| formula | space group | case | theory | remark | result |
|---|---|---|---|---|---|
| ScRh3Si7 | R-3c | Ga substituting for Si (9-fold site), 1 in 28 | r2SCAN | - | D(E) averaged from about 0.4 eV below to about 0.4 eV above EF 0.096 states/eV per atom |
| BaPd2Au4 | I4/mmm | V_Ba (q = 0) center, 28-atom simulation cell | r2SCAN | doubtful | D(E) averaged from about 0.4 eV below to about 0.4 eV above EF 0.456 states/eV per atom |
| Mg2Al3B10 | P6/mmm | Ga_Al center (site 1 of 2), doped with 8.33% gallium | HSE06 | - | D(E) averaged from about 0.4 eV below to about 0.4 eV above EF 0.082 states/eV per atom |
| NbPd2 | Immm | W_Nb center, doped with 20% tungsten | HSE06 | - | D(E) averaged from about 0.4 eV below to about 0.4 eV above EF 0.469 states/eV per atom |
| TaMoSSe3 | P3m1 | Ta_i (q = 0) center, 48-atom simulation cell | rVV10 | - | D(E) averaged from about 0.4 eV below to about 0.4 eV above EF 0.358 states/eV per atom |
| Ti2CrIr | Fm-3m | substitutional vanadium impurity at the Cr site, doped with 25% vanadium | HLE17 | doubtful | D(E) averaged from about 0.4 eV below to about 0.4 eV above EF 0.846 states/eV per atom; spin polarisation near the Fermi level -49.03 %; total magnetic moment per cell 5.598 Bohr magnetons; largest local spin magnetic moment μ_spin 3.465 Bohr magnetons |
| MnAl12 | Im-3 | Zn_Mn center, 1 out of 4 | PBEsol | - | D(E) averaged from about 0.4 eV below to about 0.4 eV above EF 0.362 states/eV per atom |
| Mg2Pd9In | P4/mmm | Al_In center, 1 out of 4 | rMS-RPBEl | - | D(E) averaged from about 0.4 eV below to about 0.4 eV above EF 0.834 states/eV per atom |
| Y5Ga2Sn | Fmmm | Sb_Sn center, 1 out of 4 | r2SCAN | - | D(E) averaged from about 0.4 eV below to about 0.4 eV above EF 0.884 states/eV per atom |
| TaCo4Al3 | I4/mmm | - | LDA | - | D(E) averaged from about 0.4 eV below to about 0.4 eV above EF 0.631 states/eV per atom; spin polarisation near the Fermi level 10.67 %; largest local spin magnetic moment μ_spin 0.468 Bohr magnetons |
| IrMoO5 | Amm2 | substitutional vanadium impurity at the Mo site, 1 out of 4 | r2SCAN | doubtful: the average over energy may be far from the value at the Fermi level itself, and can even change the other way | D(E) averaged from about 0.4 eV below to about 0.4 eV above EF 0.257 states/eV per atom |
| Pt2S2SeTe | P2/m | V_Se (q = 0) center, 24-atom simulation cell | optB88-vdW | - | D(E) averaged from about 0.4 eV below to about 0.4 eV above EF 0.355 states/eV per atom |
| CaCoGa4 | Pmma | - | PBEsol | - | D(E) averaged from about 0.4 eV below to about 0.4 eV above EF 0.340 states/eV per atom |
| D022 TaAl3 | I4/mmm | Zr_Ta center, doped with 20% zirconium | OFR2 | - | D(E) averaged from about 0.4 eV below to about 0.4 eV above EF 0.222 states/eV per atom |
| Co2Al5 | P63/mmc | Hg_Al center (next to 6 Al and 6 Co), 1 out of 20 | PBEsol | - | D(E) averaged from about 0.4 eV below to about 0.4 eV above EF 0.357 states/eV per atom |
| YNi3AlB | P6/mmm | C_i (q = 0) center, 36-atom simulation cell | PBEsol | - | D(E) averaged from about 0.4 eV below to about 0.4 eV above EF 0.574 states/eV per atom |